DFT results

Compound & Space group & Case & Method & Remark & Shortest As–Ga interatomic distance [Å] & Bond-stretching force constant k between As and its nearest Ga neighbor [eV/Å²] & d(As–Ga) for the 2nd closest Ga atom [Å] & As–Ga stretching force constant for the 2nd nearest Ga atom [eV/Å²] & d(As–Ga) for the 3rd–4th nearest Ga atoms [Å] & As–Ga stretching force constant for the 3rd to 4th nearest Ga atoms [eV/Å²] \\
\hline
wurtzite GaN & P63mc & As on N's site, charge +1, 1 unpaired electron & DFT-HSE06 & rough, as its electronic state depends on the k-points & 2.28 & 11.7 & 2.28 & 10.6 & 2.29 & 8.6 \\